Simulation summary

Crystal; Space group; System; Functional; Electron affinity (EA) [eV]
SnS₂; -; isolated sheet; PBEsol; 5.23
In₄GaP₄As; I-4m2, no. 119; (1 0 0)-oriented surface, 4.1 Å film; PBEsol; 3.96
Mg2SeTe; R3m; (11-20) surface, 19.7 Å film; HSE06; 3.29
Sb₂Se₃; -; isolated sheet; HSE06@PBE; 4.16
CuAsSe₂; -; slab cut parallel to the (100) plane, about 8 Å thick (on the ordered crystal's own axes), with Bi for the outermost As; HSE06; 3.87
In₃Al₂P₃Sb₂; R3m, no. 160; (11-20)-oriented surface, 6.3 Å film; HSE06; 4.48
Al₄P₂AsSb; P3m1, no. 156; (11-20)-oriented surface, 4.0 Å film; r2SCAN+rVV10; 3.69
MgAu₂F₈; C2/m, no. 12; isolated sheet, 1 layer; LDA; 6.34